Simulation summary

Calculations on Bi2CaBr2 (R-3m) with r2SCAN+rVV10 yield an enthalpy of formation of -1.33 eV per atom.